Simulation summary

r2SCAN+rVV10 run on Ca3Zn2Sb4 (space group C2/m, monoclinic) finished: ω_p = 2.58 eV, v_F,rms = 4.06 ×10⁵ m/s, ρ·λ = 32.5 ×10⁻¹⁶ Ω m², minimum unscreened plasma frequency = 0.83 eV, maximum Drude plasma frequency = 3.25 eV, resistivity–mean free path product along the best axis = 21.4 ×10⁻¹⁶ Ω m²
r2SCAN meta-GGA run on V2WMo (space group P4/mmm) finished: ω_p = 7.65 eV, v_F,rms = 6.77 ×10⁵ m/s, ρ·λ = 6.25 ×10⁻¹⁶ Ω m², minimum unscreened plasma frequency = 7.59 eV, maximum Drude plasma frequency = 7.75 eV, resistivity–mean free path product along the best axis = 6.11 ×10⁻¹⁶ Ω m²
r2SCAN meta-GGA run on Y2MnCo3Ge4 (space group P-4m2) finished: ω_p = 3.72 eV, v_F,rms = 4.05 ×10⁵ m/s, ρ·λ = 15.3 ×10⁻¹⁶ Ω m², minimum unscreened plasma frequency = 1.34 eV, maximum Drude plasma frequency = 4.46 eV, resistivity–mean free path product along the best axis = 10.8 ×10⁻¹⁶ Ω m²
r2SCAN+rVV10 run on Ca2Mn2Si2C (space group I4/mmm, tetragonal) finished: ω_p = 1.77 eV, v_F,rms = 2.50 ×10⁵ m/s, ρ·λ = 42.5 ×10⁻¹⁶ Ω m², minimum unscreened plasma frequency = 1.54 eV, maximum Drude plasma frequency = 1.88 eV, resistivity–mean free path product along the best axis = 40.0 ×10⁻¹⁶ Ω m²